Calculated properties

r2SCAN+rVV10 run on hydroxylated monoclinic HfO2(-111), with 2.3 terminal OH and 2.3 bridging OH per nm², 1.31 nm² cell (remark: the reference surface relaxed to a lower form) finished: highest occupied level of the slab relative to vacuum = -6.82 eV, LUMO energy of the slab relative to the vacuum level = -1.99 eV